Simulation summary

formula; theory; activation entropy at 298 K and 1 bar (from separated reactants, singlet path) [J/(mol K)]; zero-point contribution to the activation enthalpy (from separated reactants, singlet path) [kJ/mol]
gas-phase ligand exchange SiH3N(CH3)2 + Si(CH3)3(N(CH3)2) → SiH2(N(CH3)2)2 + SiH(CH3)3; ωB97X-D3(BJ); -223.6; 11.6
MoBr4 + H2O → MoH(OH)Br4 (gas phase, oxidative addition); ωB97X-D3(BJ); -148.7; 0.1